| compound | case | functional | remark | result |
|---|---|---|---|---|
| AlMe2Cl adsorbed on hydroxylated monoclinic ZrO2(-111), with 2.3 terminal OH, 2.3 bridging OH and 2.3 H2O per nm² | associative (non-dissociative) adsorption at 0.75 nm⁻² | RPBE-D3//r2SCAN+rVV10 | not checked against measurements; a bond of the surface opens | adsorption energy (against half a free [AlMe2Cl]2 molecule) -1.26 eV |
| AlCl3 on F-terminated wurtzite ZnO(10-10), 11.9 F per nm² | associative (non-dissociative) adsorption at 0.75 nm⁻² | HSE06-D3//r2SCAN+rVV10 | not checked against measurements; the surface is metastable, as it has a lower form; at best metastable, as a reacted form is lower in r2SCAN+rVV10; a bond of the surface opens | adsorption energy (against half a free Al2Cl6 molecule) -1.44 eV |
| AlMe2Cl adsorbed on a free monolayer of MoSe2 | associative (non-dissociative) adsorption at 0.66 nm⁻² | ωB97M-V//r2SCAN+rVV10 | not checked against measurements | adsorption energy (against half a free [AlMe2Cl]2 molecule) 0.03 eV |
| atomic O on the Al-terminated Al3Ti(110) surface | 1.4 O atoms/nm², most stable site | r2SCAN+rVV10 on rescaled rev-vdW-DF2 geometries | the same calculation in rev-vdW-DF2 missed its lab check on pure metals | adsorption energy (O taken from gaseous H2O minus H2, negative if exothermic) -2.04 eV |
| AlMe2Cl adsorbed on fluorinated rutile GeO2(110), with 5.6 terminal F and 5.6 bridging F per nm² | associative (non-dissociative) adsorption at 0.93 nm⁻² | rev-vdW-DF2//r2SCAN+rVV10 | not checked against measurements; the gap nearly closes, so it's sensitive to the cell and method; depends on the slab's thickness; at best metastable, as a reacted form is lower in r2SCAN+rVV10 | adsorption energy (against half a free [AlMe2Cl]2 molecule) -0.25 eV |
| atomic F on the stepped Mo(321) surface | 1.8 F atoms/nm², most stable site | rev-vdW-DF2 | this method missed its lab check on pure metals | adsorption energy (F taken from gaseous HF minus ½ H2, negative if exothermic) -1.96 eV |
| trimethylaluminum (TMA) adsorbed on clean Ta(110) | associative (non-dissociative) adsorption at 0.81 nm⁻² | r2SCAN+rVV10 | this method missed its lab check; at best metastable, as a reacted form is lower in r2SCAN+rVV10 | adsorption energy (against half a free Al2Me6 molecule) -1.58 eV |
| atomic B on the Rh(111) surface | 1.8 B atoms/nm², most stable site | BEEF-vdW on rescaled rev-vdW-DF2 geometries | the same calculation in rev-vdW-DF2 missed its lab check on pure metals | adsorption energy (B taken from gaseous BH3 minus 3/2 H2, negative if exothermic) -1.02 eV |
| clean (110) surface of AlAs | reaction As2(g) → As2* (adsorption of a growth species), lateral cell area of 1.36 nm² | rev-vdW-DF2//r2SCAN+rVV10 | not checked against measurements | adsorption energy (negative if bound) -1.37 eV |
| BH3 adsorbed on α-quartz SiO2(0001) with 9.7 geminal silanols per nm² | coverage 0.70 per nm², intact | r2SCAN+rVV10 | this method missed its lab check | adsorption energy (against half a free B2H6 molecule) 0.13 eV |
| AlMe3 adsorbed on Si(110) with one H on each top Si atom | associative (non-dissociative) adsorption at 0.80 nm⁻² | RPBE-D3//r2SCAN+rVV10 | not checked against measurements | adsorption energy (against half a free Al2Me6 molecule) 0.00 eV |
| one Ne atom on unsupported pristine monolayer MoS2 in the 1H phase | - | RPBE-D3(0) on r2SCAN+rVV10 geometries | r2SCAN+rVV10 missed its lab check on the few such cases measured | adsorption energy (in its physisorption well, negative if bound) -0.038 eV; energy relative to the free gas (in its well within the opening) 8.57 eV |